Computed values

[BEEF-vdW] monoclinic Cd1 K2 Ni1 S4 Sr1 (Cm, no. 8): net moment = 0.22 μB per atom